DFT results

| formula | space group | case | functional | result |
|---|---|---|---|---|
| orthorhombic N3NbTiV | Imm2, #44 | +4.5% biaxial strain in the (100) plane | MACE-MPA-0 (machine-learned potential) | E(ε) − E(0) 45.62 meV per atom; direction-averaged in-plane stress σ_ip (positive for tension) 15.86 GPa |
| orthorhombic MoO9W2 | Cmmm, #65 | +2% uniaxial strain along [100], other dimensions held | PET-OMat-S (machine-learned potential) | E(ε) − E(0) 6.723 meV per atom; applied uniaxial stress (σ > 0 for tension) 6.835 GPa |
| karrooite (MgTi2O5) | Cmcm | +1.5% biaxial strain in the (001) plane, other dimensions held | GFN1-xTB (tight binding) | E(ε) − E(0) 4.262 meV per atom; direction-averaged in-plane stress σ_ip (positive for tension) 4.397 GPa |
| tetragonal perovskite BTO | - | -1% biaxial strain in the (001) plane | PET-OMAD-S (machine-learned potential) | E(ε) − E(0) 2.219 meV per atom; direction-averaged in-plane stress σ_ip (positive for tension) -2.777 GPa |